{"compound": "SiGe3O8", "space_group": "C2", "method": "PBEsol", "mean Si–neighbor distance (4 nearest neighbors) [Å]": 1.641, "mean Ge–neighbor distance (4 nearest neighbors) [Å]": 1.767}
{"compound": "Mg4Si3GeN8", "space_group": "P1", "method": "PBEsol", "mean Si–neighbor distance (4 nearest neighbors) [Å]": 1.756}